Crystal & System & Functional & Remark & Result \\
\hline
breakup of the adsorbed Rh(hfac)(CO)2 complex into surface-bound Rh(CO)2 and hfac fragments on the rhodium (100) surface & hfac: hexafluoroacetylacetonate & RPBE//rev-vdW-DF2 & the saddle has no imaginary mode on a rigid slab; the barrier may be too low, as DFT didn't follow the whole path & E_TS − E_IS, with the adsorbed reactant as initial state 0.87 eV; apparent activation energy relative to the gas-phase reactant -0.50 eV \\
H abstraction from HCOOH* forming HCOO* and H* on Ir(111) functionalized with 3.1 acac per nm² & 1.61 nm² cell, acac: acetylacetonate & RPBE//rev-vdW-DF2 & the layer rearranges into a lower form than its reference; the layer has a lower arrangement that the search missed; counts from the reactant's rearranged layer; the top may be too high, as its layer is in a higher form than the reactant's; the search may have missed a lower arrangement of the layer & E_TS − E_IS, with the adsorbed reactant as initial state 2.02 eV \\
SiHOC(CH3)(CHC(CH3)(O))* → SiH* + acac* on Ru(10-11) & acac: acetylacetonate & optB88-vdW//rev-vdW-DF2 & the same calculation in rev-vdW-DF2 missed its lab check & E_TS − E_IS, with the adsorbed reactant as initial state 0.51 eV \\
the reaction CH3CH2OH* → CH3CH2O* + H* on Mo(110) precovered with 8.9 Cl per nm² & 1.12 nm² cell & optB88-vdW//rev-vdW-DF2 & the same calculation in rev-vdW-DF2 missed its lab check on clean surfaces' barriers & E_TS − E_IS, with the adsorbed reactant as initial state 0.83 eV; apparent activation energy relative to the gas-phase reactant 0.49 eV \\